Formula & Space group & System & Functional & Formation energy [eV per atom] & observed \\
\hline
CrSiTeO₇ & P1̄ & - & r2SCAN+rVV10 & -1.9 & - \\
BaY₃Si₂ & C2/m & - & DFT-r2SCAN & -0.6 & - \\
Rh₂O₃ & Immm & - & DFT-r2SCAN & -0.7 & Rh2O3 (phase not stated): formation enthalpy = -383 kJ/mol (298 K) \\
CuGe₃ & R3̄m & - & DFT-r2SCAN & 0.0 & - \\
Li₈Fe₇CoAs₈ & P4̄m2 & - & DFT-r2SCAN & -0.5 & - \\
IrZn₂Sb & Cmc2₁ & - & r2SCAN+rVV10 & -0.3 & - \\
Ir₄O₇ & Imma & non-spin-polarized & DFT-r2SCAN & -0.7 & - \\
CsW₂O₂N₃ & P321 & - & HSEsol & -1.0 & - \\
TaMo2C2 & Pbcn & - & DFT-r2SCAN & -0.3 & - \\
CuZnO₂ & Pnnm & - & r2SCAN+U & -1.2 & - \\
h-BN & - & - & r2SCAN+rVV10 & -1.4 & formation enthalpy = -60.7 kcal/mol (hexagonal, 298 K, combustion calorimetry) \\
SrCaO2 & P-3m1 & no spin & DFT-r2SCAN & -3.1 & - \\
CrTiN & P4/nmm & - & DFT-r2SCAN & -1.2 & - \\
ZnGaAlAs2Se & P3m1 & - & DFT-HSE06 & -0.6 & - \\
Ni₂Mo₆N₉ & P6₃/mcm & - & DFT-r2SCAN & -0.4 & - \\
Sr₂N & R3̄m & - & r2SCAN+rVV10 & -0.7 & - \\
FeInHf₂O₆ & P2₁/c & - & r2SCAN+U & -2.9 & - \\
YAu₃O₆ & Pmmn & - & DFT-r2SCAN & -1.1 & - \\
Co₂SiO₄ & I4̄2d & - & DFT-HSE06 & -2.1 & Co2SiO4 (orthorhombic, Pnma): formation enthalpy = -1398.7 kJ/mol (298 K) \\
KNaMn₄As₂Te₂ & Amm2 & - & r2SCAN+rVV10 & -0.7 & - \\
Nb₄C₃N & P6₃/mmc & - & DFT-r2SCAN & -0.8 & - \\
SrMgO & P4/nmm & non-spin-polarized & DFT-r2SCAN & -1.8 & - \\
FeCo₃Ni₃B₃ & P6₃mc & - & DFT-PBEsol & -0.3 & - \\
BiAl₃Te₆ & P1̄ & - & r2SCAN+rVV10 & -0.4 & - \\